Computed values

Li3AlN2 (space group I-42d) by DFT-HSE06 -> calculated Eg (direct) 4.01 eV [observed: Li3AlN2 (cubic, Ia-3): band gap 4.4 eV]
Rb3Se8Zr4 (space group R3m) by r2SCAN+rVV10 -> density 4.98 g/cm³, energy relative to the most stable decomposition products 17 meV/atom, atomization energy per atom 4.80 eV atom⁻¹, DOS(EF) 0.43 per eV per atom